Computed values

ωB97M-V//ωB97X-D3(BJ) run on gas-phase dissociation SiCl2(OSiMe3)⁻ → SiCl(OSiMe3) + Cl⁻ (remark: not checked against measurements) finished: energy of dissociation at 0 K = 1.73 eV
ωB97M-V//ωB97X-D3(BJ) run on TaHF₂⁺ formation from gaseous TaHF₃⁺ by neutral loss of F (remark: not checked against measurements) finished: energy of dissociation at 0 K = 6.46 eV
ωB97M-V//ωB97X-D3(BJ) run on the gas-phase dissociation MoH2Cl4⁺ (in loosely held pieces) → MoHCl4 + H⁺ (remark: not checked against measurements) finished: energy of dissociation at 0 K = 7.65 eV
ωB97M-V//ωB97X-D3(BJ) run on gas-phase dissociation Ga(iPr)⁺ → Ga⁺ + iPr (remark: not checked against measurements) finished: energy of dissociation at 0 K = 1.09 eV
ωB97M-V//ωB97X-D3(BJ) run on H atom loss from the rearranged gas-phase MoO₂HCl⁺ ion to give MoO₂Cl⁺ (remark: not checked against measurements) finished: energy of dissociation at 0 K = 3.61 eV
ωB97M-V//ωB97X-D3(BJ) run on FeCl(CO)⁻(g) → Fe(CO)(g) + Cl⁻(g) (remark: not checked against measurements; spin-contaminated; a ground state's spin is unsure) finished: energy of dissociation at 0 K = 2.81 eV
ωB97M-V//ωB97X-D3(BJ) run on the gas-phase dissociation SnMe(NMe2)⁻ → SnMe⁻ + NMe2 (remark: not checked against measurements) finished: energy of dissociation at 0 K = 2.29 eV
ωB97M-V//ωB97X-D3(BJ) run on gas-phase dissociation In(allyl)2⁻ → In(allyl)⁻ + allyl (remark: not checked against measurements) finished: energy of dissociation at 0 K = 2.01 eV
ωB97M-V//ωB97X-D3(BJ) run on gas-phase dissociation HfCp2(OMe)⁻ → HfCp2 + OCH3⁻ (remark: not checked against measurements; a ground state's spin is unsure; more diffuse functions might bind the anion more; the ion is at best metastable) finished: energy of dissociation at 0 K = 3.56 eV
ωB97M-V//ωB97X-D3(BJ) run on gas-phase dissociation CF2=CFCH=CH2⁻ → CH2CHCCF2⁻ + F, parent molecule: 1,1,2-trifluoro-1,3-butadiene (remark: not checked against measurements) finished: energy of dissociation at 0 K = 3.11 eV
ωB97M-V//ωB97X-D3(BJ) run on fragmentation of gas-phase Y(NH₂)₂⁺ to NH₂⁺ and neutral Y(NH₂) (remark: not checked against measurements) finished: energy of dissociation at 0 K = 9.27 eV
ωB97M-V//ωB97X-D3(BJ) run on gas-phase reaction In(PH₃)⁻ → In⁻ + PH₃ (remark: not checked against measurements; an atom's spin-orbit lowering may be too small) finished: energy of dissociation at 0 K = 0.06 eV
ωB97M-V//ωB97X-D3(BJ) run on bond cleavage in gaseous IrOBr₃⁻ yielding IrOBr₂⁻ and a neutral Br atom (remark: not checked against measurements) finished: energy of dissociation at 0 K = 2.33 eV
ωB97M-V//ωB97X-D3(BJ) run on gas-phase dissociation TaMe4⁻ → TaMe3 + CH3⁻ (remark: not checked against measurements; a ground state's spin is unsure; spin-contaminated) finished: energy of dissociation at 0 K = 3.19 eV
ωB97M-V//ωB97X-D3(BJ) run on the gas-phase dissociation SiFCl3⁺ → SiFCl2 + Cl⁺ (remark: not checked against measurements) finished: energy of dissociation at 0 K = 6.23 eV
ωB97M-V//ωB97X-D3(BJ) run on bond cleavage in gaseous TaHF₃⁻ yielding TaHF₂⁻ and a neutral F atom (remark: not checked against measurements) finished: energy of dissociation at 0 K = 6.42 eV